Computed values

According to r2SCAN, Tb2Tl in No. 59 has a D_calc of 10.25 g/cm³, an energy relative to the most stable decomposition products of 12 meV per atom and a DOS(EF) of 0.45 per eV per atom.

According to r2SCAN, Ga2SiS in No. 115 has a D_calc of 3.83 g/cm³, an energy relative to the most stable decomposition products of 77 meV per atom and a cohesive energy Ec of 3.63 eV atom⁻¹.

According to r2SCAN+rVV10, YNiSn in No. 62 has a modulus of rigidity of 50 GPa and an E-modulus of 128 GPa.

According to DD-RSH-CAM with spin-orbit coupling, CaIn2S4 in No. 74 has a computed minimum direct energy gap less the fundamental gap with the dielectric-dependent range-separated hybrid DD-RSH-CAM of 0.00 eV.

At the r2SCAN level, the Y3Cu11(100) surface in No. 71 (remark: on (100), next to Cu and Y) shows an adsorption energy ΔE_ads of CH4 dissociated into neighboring fragments, calculated with r2SCAN of -0.34 eV.

At the LDA level, V5Ge in No. 65 shows a modulus of rigidity of 67 GPa and an E-modulus of 183 GPa.

According to r2SCAN+rVV10, Ga2TeS2 in I41md has a formation energy from the elements of -0.69 eV atom⁻¹.

At the r2SCAN level, the La2Pd2Pb(211) surface in No. 127 shows an E_surf of 0.91 J/m2.